Calculated properties

With ωB97M-V/SMD//B3LYP-D4 with no outer waters, we obtain for the aqueous [Ta(CH3O3S)(OH)4(H2O)] complex (distorted octahedral, singlet, ligand bound by 1 sulfuryl O; ligand, in any protonation state: methanesulfonate) a Wiberg bond order from Ta to the ligand's sulfuryl O of 0.42, a minimum tantalum–hydroxide Wiberg bond index of 0.89, a maximum tantalum–hydroxide bond order (Wiberg) of 0.98 and a Ta–O(water) Wiberg bond order of 0.29.